Simulation summary

InAsS (P21/m)
functional: GGA-PBEsol
volume: 21.4 Å³ per atom

CsRb<sub>4</sub>I<sub>5</sub> (R-3m), strontium-for-rubidium substitution (site 2 of 2), 1 of 12 replaced
functional: LDA
remark: doubtful
net spin moment of the cell: 0.476 μB
largest spin moment on one atom: 0.034 μB

Cs<sub>4</sub>Pd<sub>2</sub>TeSe<sub>3</sub> (Pm)
functional: MACE-MPA-0 (machine-learned potential)
volume: 35.3 Å³ per atom

full-Heusler MnRu<sub>2</sub>Sn, (110) surface, 4.3 Å thin film
functional: r²SCAN
remark: not the ground state; doubtful
surface energy: 1.77 J/m²

RbSeS<sub>2</sub> (P1)
functional: DD-PBE0
computed band gap: 2.16 eV

ZnSe2 (Fm-3m)
functional: GGA-PBEsol
density of states within about 0.4 eV of the Fermi level: 0.573 states/eV per atom

Al2GeSe (I-42d)
functional: SOGGA
remark: doubtful
mean electronic relative permittivity: 11.15
long-wavelength refractive index (mean over directions): 3.340

Cu3Al3SiSe8 (P-4)
functional: HSE03
computed band gap: 2.37 eV

Zr<sub>3</sub>O<sub>2</sub> (R-3c)
functional: MS-PBEl
density of states within about 0.2 eV of the Fermi level: 0.207 states/eV per atom

Ti<sub>4</sub>AuAsN<sub>2</sub> (P-6m2), (11-20) surface, 7.7 Å thin film
functional: SevenNet-l3i5 (machine-learned potential)
surface energy: 1.43 J/m²

HP-bismuth trioxide (P31c), silicon-for-bismuth substitution (3-fold site), 1 of 16 replaced
functional: r²SCAN
remark: doubtful: the moment doesn't fit the electron count, so bands are partly filled on this k-mesh
net spin moment of the cell: 0.778 μB
largest spin moment on one atom: 0.036 μB

Ti<sub>4</sub>WRu<sub>3</sub> (P4/mmm)
functional: PET-MAD-S 1.6 (machine-learned potential)
energy of formation: -0.64 eV per atom

YIrPtSi<sub>2</sub> (P4/nmm), (100) surface, 6.1 Å thin film
functional: r²SCAN
surface energy: 1.90 J/m²

Mn<sub>2</sub>FeGa (Fm-3m), neutral gallium vacancy, 32-atom supercell
functional: GGA-PBEsol
mean outward shift of the defect site's first shell of neighbours: -0.227 Å
largest shift of a host atom: 0.227 Å

Nb<sub>2</sub>CSe<sub>2</sub> (R-3m), atomically thin sheet, 2-layer slab
functional: rev-vdW-DF2
density of states within about 0.2 eV of the Fermi level: 0.233 states/eV per atom

Y<sub>3</sub>ZnN (Cmcm)
functional: GGA-PBEsol
density of states within about 0.4 eV of the Fermi level: 0.832 states/eV per atom
shear modulus (Hill average): 41.86 GPa
Young's modulus (Hill average): 106.6 GPa
Poisson's ratio (Hill average): 0.273
longitudinal speed of sound in a polycrystal: 4.908 km/s
transverse speed of sound in a polycrystal: 2.743 km/s

Ge3C2 (I-4m2), In substituting for Ge (site 1 of 4), 16.7% In
functional: HSE
density of states within about 0.4 eV of the Fermi level: 0.135 states/eV per atom

Mg8Au3Sn2 (Cmmm), (010) surface, 13.7 Å film
functional: HSE
work function: 4.47 eV

MgIn<sub>8</sub> (I4/mmm), tin-for-magnesium substitution, 1 of 4 replaced
functional: r²SCAN
lattice constant a: 9.735 Å
lattice constant c: 4.900 Å
mean distance from the doped site to its 12 nearest neighbours: 3.321 Å
change in volume per atom: 1.078 %

α-arsenic, atomically thin sheet, 4-layer slab
functional: rVV10
cleavage energy: 0.62 J/m²

FeCo<sub>2</sub>S<sub>4</sub> (I4<sub>1</sub>/amd)
functional: r²SCAN
lattice constant a: 6.553 Å
lattice constant c: 9.276 Å

KCN (Cc), (010) surface, 10.9 Å film
functional: HSE
computed band gap: 6.54 eV

BaNCOI (Pnma)
functional: HSE
computed smallest direct gap: 5.655 eV

Au<sub>3</sub>Ag<sub>2</sub>In (Pmmn), neutral antisite gold on the silver sublattice, 24-atom simulation cell, with respect to the elemental phases
functional: GGA-PBEsol
defect formation energy: -0.04 eV

Hf2TiSiGe (Pmc21)
functional: r²SCAN
energy of formation: -0.79 eV per atom

Ge2Si5C5Sn2 (R3m), neutral Cu interstitial, 42-atom cell
functional: GGA-PBEsol
density of states within about 0.4 eV of the Fermi level: 0.138 states/eV per atom

FeCo<sub>4</sub>Pt, slab cut parallel to the (10-10) plane, ~10 Å thick, outermost Co replaced by Mn
functional: HSE
net moment: 2.34 μB per atom

FePtNi (P4mm), neutral Pt-on-Fe antisite (14-fold site), 24-atom cell, from the pure elements
functional: r²SCAN
defect formation energy: -0.07 eV

Sr<sub>2</sub>SbBr (R-3m), (11-20) surface, 4.7 Å thin film
functional: r²SCAN
electron affinity: 2.36 eV

In<sub>7</sub>GaSe<sub>8</sub> (R3m)
functional: rVV10
elastic constant C44: 9.56 GPa
Poisson's ratio (Hill average): 0.287

Nb<sub>5</sub>Mo<sub>4</sub>Ru (P4/mmm)
functional: HISS
density of states within about 0.2 eV of the Fermi level: 0.425 states/eV per atom

WMoSe<sub>2</sub>Te<sub>2</sub> (Pmm2), iodine-for-tellurium substitution (next to 3 W), 1 of 8 replaced
functional: HSE06+D3(BJ)
remark: doubtful: it includes the strain energy of another functional's geometry
substitution energy: 0.98 eV